DFT results

1. amorphous InGaZnO₄ with a low mass density of 4.75 g cm⁻³, O atom (bonded to 3 In and 1 Zn; 3.17 Å from the defect) at interstitial H (charge +1; as a hydroxyl; nearest metals Zn at 2.5 Å, Ga at 2.6 Å, Zn at 2.6 Å, In at 2.6 Å and In at 2.8 Å): DFT-r2SCAN (remark: not checked against measurements; a learned potential made the glass; without the cell's charged background, about 0.2 eV higher per unit of positive charge; with the core hole its sign may differ) initial-state O 1s binding-energy shift (relative to its element's mean in the defect-free film) 0.21 eV, initial-state O 1s binding-energy shift (relative to the same atom without the defect) 0.21 eV